Formula; System; Theory; Remark; Vanadium 2p3/2 ionisation energy referred to the adsorbate-free surface's vacuum level after calibration against a single measured line [eV]
α-cristobalite SiO2(101) slab with single (Q3) silanols at a coverage of 4.9 nm⁻²; "V atom (in C6H14O3V; bonded to 3 O, and to O of the surface) of the adsorbed product of the step O-H* + VO(OiPr)3 → O-VO(OiPr)2* + iPrOH, coverage 0.61 per nm²"; r²SCAN ΔSCF on r²SCAN+rVV10 geometries; "its lab check passed, but had no case like this; its calibration, in a metal, may not carry over; the product may have lower forms; less sure for a transition metal in a compound"; 523.01